With DFT (PBEsol), we obtain for Al$_3$P$_2$As [No. 9] a density of 2.838 g/cm³, a mean distance to the nearest neighbour of 2.382 Å, a lattice constant a of 6.783 Å, a lattice constant b of 11.75 Å, a lattice constant c of 6.782 Å and a β of the conventional cell of 109.4 °. With GFN1-xTB (tight binding), we obtain for B$_5$P$_3$As$_2$ [No. 160] ((0001)-plane biaxial strain: +2%) a mean electron effective mass of 0.45 electron masses. Calculations on InS [No. 12] (with the lattice vectors of InSe) with HSE06@PBE yield a calculated smallest direct gap of 1.978 eV. As measured, unstrained InS (β, orthorhombic) has a smallest direct gap of 2.58 eV. Calculations on In$_2$O [No. 224] with DFT (PBE) yield a volume of 23.2 Å³ per atom.